Simulation summary

Q: What does CCSD(T)//ωB97X-D3(BJ) give for the gas-phase dissociation TeCl(NHMe) → Te(NHMe) + Cl (remark: not checked against measurements)?
A: The bond dissociation energy D_0 is 2.76 eV.

Task: estimate the PBE0-D3(BJ)//ωB97X-D3(BJ) result for the gas-phase dissociation ZnCl2(NHMe2) → ZnCl(NHMe2) + Cl (remark: not checked against measurements).
Answer: bond dissociation energy D_0 4.62 eV

Q: What does PBE0-D3(BJ)//ωB97X-D3(BJ) give for the gas-phase dissociation SnMe3(tBu) → SnMe2(tBu) + CH3 (remark: not checked against measurements)?
A: The bond dissociation energy D_0 is 2.87 eV.

Task: estimate the PBE0-D3(BJ)//ωB97X-D3(BJ) result for the CF3CH2CHF + F channel of gas-phase CF3CH2CHF2 dissociation (parent molecule: 1,1,1,3,3-pentafluoropropane) (remark: not checked against measurements).
Answer: bond dissociation energy D_0 4.94 eV

Task: estimate the r²SCAN-D4//ωB97X-D3(BJ) result for the Rh(CO)2 + H channel of gas-phase RhH(CO)2 dissociation (remark: not checked against measurements).
Answer: bond dissociation energy D_0 2.87 eV

Task: estimate the ωB97M-V//ωB97X-D3(BJ) result for the gas-phase dissociation HfCl2(NMe2) → HfCl2 + NMe2 (remark: not checked against measurements).
Answer: bond dissociation energy D_0 3.94 eV

Q: What does CCSD(T)//ωB97X-D3(BJ) give for the WBr3 + Br channel of gas-phase WBr4 dissociation (remark: not checked against measurements)?
A: The bond dissociation energy D_0 is 3.19 eV.

Task: estimate the B2GP-PLYP-D3(BJ)//ωB97X-D3(BJ) result for the gas-phase dissociation ZrF(OH)2 → Zr(OH)2 + F (remark: not checked against measurements; a ground state's spin is unsure).
Answer: bond dissociation energy D_0 6.97 eV

Q: What does B2GP-PLYP-D3(BJ)//ωB97X-D3(BJ) give for the gas-phase dissociation Ir(C5Me5)(C2H4)2 → Ir(C5Me5)(C2H4) + C2H4 (remark: not checked against measurements)?
A: The bond dissociation energy D_0 is 2.20 eV.

Q: What does B2GP-PLYP-D3(BJ)//ωB97X-D3(BJ) give for the gas-phase dissociation AsEt3 → AsEt2 + C2H5 (remark: not checked against measurements)?
A: The bond dissociation energy D_0 is 2.59 eV.

Task: estimate the PBE0-D3(BJ)//ωB97X-D3(BJ) result for the gas-phase dissociation Nb(OEt)2 → Nb(OEt) + OEt (remark: not checked against measurements; a structure keeps a stray imaginary mode).
Answer: bond dissociation energy D_0 4.95 eV

Task: estimate the PBE0-D3(BJ)//ωB97X-D3(BJ) result for the gas-phase dissociation SeH(OMe) → SeH + OCH3 (remark: not checked against measurements).
Answer: bond dissociation energy D_0 2.01 eV

Task: estimate the ωB97M-V//ωB97X-D3(BJ) result for the dissociation of gaseous Pd(OAc)2 into Pd(OAc) and OAc (remark: not checked against measurements).
Answer: bond dissociation energy D_0 3.39 eV

Q: What does B2GP-PLYP-D3(BJ)//ωB97X-D3(BJ) give for the gas-phase dissociation Te(vinyl)Cl → Te(vinyl) + Cl (remark: not checked against measurements)?
A: The bond dissociation energy D_0 is 2.55 eV.

Q: What does B2GP-PLYP-D3(BJ)//ωB97X-D3(BJ) give for the gas-phase dissociation GeEt3 → GeEt2 + C2H5 (remark: not checked against measurements)?
A: The bond dissociation energy D_0 is 1.94 eV.

Q: What does PBE0-D3(BJ)//ωB97X-D3(BJ) give for the gas-phase dissociation SF4Cl → SF4 + Cl (remark: not checked against measurements)?
A: The bond dissociation energy D_0 is 0.42 eV.